Ba3Sr(O2)4 in P2/c, #13 was studied in r2SCAN+rVV10, where its magnetic moment per atom equals 0.00 μB/atom.